Calculated properties

When Lu incorporated on the Cd sublattice in monteponite (CdO) (x_Lu = 12.5%) is calculated with r2SCAN+rVV10, the density of states within about 0.4 eV of the Fermi level is 0.076 states/eV per atom.
When a neutral Au monovacancy (site 2 of 3) in Au6Si in P4/mmm, #123 (supercell of 28 atoms) is calculated with r2SCAN+D4, the density of states within about 0.4 eV of the Fermi level is 0.309 states/eV per atom.
We ran PBEsol on a neutral Al-on-Mo antisite (next to 9 Al and 3 Pt) in Mo2PtAl9 in R3 (48-atom cell) (remark: doubtful: the average over energy may be far from the value at the Fermi level itself, and can even change the other way) and found that its density of states within about 0.4 eV of the Fermi level is 0.334 states/eV per atom.
We ran HSE06 on Ba2LaCu3O7 in P4mm, #99 and found that its density of states within about 0.4 eV of the Fermi level is 0.260 states/eV per atom.
We ran PBEsol on Ga incorporated on the Si sublattice (next to 1 Hf, 3 Ni, 1 Si and 4 Zr) in Hf2ZrNi2Si3 in C2/m, #12 (x_Ga = 8.33%) and found that its density of states within about 0.4 eV of the Fermi level is 0.564 states/eV per atom.
When Ca incorporated on the Pt sublattice in PtCu3 in Pm-3m, #221 (1 out of 8) is calculated with HSE06, the density of states within about 0.4 eV of the Fermi level is 0.222 states/eV per atom.
We ran SG4 on a neutral Ge monovacancy (next to 1 Ge, 3 Pd and 5 Zr) in Zr2PdGe2 in C2/m, #12 (supercell of 30 atoms) and found that its density of states within about 0.4 eV of the Fermi level is 0.534 states/eV per atom.
We ran PBEsol on Ca3Cd4 in Immm and found that its density of states within about 0.4 eV of the Fermi level is 0.655 states/eV per atom, its shear modulus (Hill average) is 16.66 GPa, its Young's modulus (Hill average) is 43.02 GPa, its highest zone-centre vibration of the computed cell is 175.5 cm⁻¹, its Poisson's ratio (Hill average) is 0.291 and its longitudinal speed of sound in a polycrystal is 3.353 km/s.
We ran r2SCAN on Mo2AlN in P6_3/mmc, #194 and found that its density of states within about 0.4 eV of the Fermi level is 0.603 states/eV per atom.
When ScNiGa2 in Cmcm is calculated with r2SCAN, the density of states within about 0.4 eV of the Fermi level is 0.385 states/eV per atom, the shear modulus (Hill average) is 69.26 GPa, the Young's modulus (Hill average) is 174.0 GPa, the Poisson's ratio (Hill average) is 0.256, the longitudinal speed of sound in a polycrystal is 5.661 km/s and the transverse speed of sound in a polycrystal is 3.240 km/s.
We ran r2SCAN-L on Ag incorporated on the Mg sublattice (13-fold site) in Mg2Hf2Pt3 in R3m, #160 (1 out of 8) (remark: doubtful) and found that its density of states within about 0.4 eV of the Fermi level is 0.415 states/eV per atom.
We ran optB88-vdW on neutral Sn on the Al site in Hf5AlSn2 in C2/c, #15 (supercell of 32 atoms) and found that its density of states within about 0.4 eV of the Fermi level is 0.806 states/eV per atom.
We ran HSE06 on neutral Al on the In site in Zr2Pd2Ag2InAl in P-4m2, #115 (supercell of 32 atoms) and found that its density of states within about 0.4 eV of the Fermi level is 0.331 states/eV per atom.
When Al incorporated on the Pb sublattice in AuCu3-type UPb3 (1 out of 24) is calculated with PBEsol (remark: not the ground state), the density of states within about 0.4 eV of the Fermi level is 1.976 states/eV per atom, the spin polarisation near the Fermi level is 62.88 %, the net spin moment of the cell is 19.82 μB and the largest spin moment on one atom is 2.286 μB.
We ran r2SCAN+rVV10 on Zr2TaSe5Te in P1, #1 and found that its density of states within about 0.4 eV of the Fermi level is 0.340 states/eV per atom.
When Au incorporated on the Mg sublattice (site 3 of 3) in Mg9In4 in I4/m, #87 (1 out of 27) is calculated with HSE12s, the density of states within about 0.4 eV of the Fermi level is 0.345 states/eV per atom.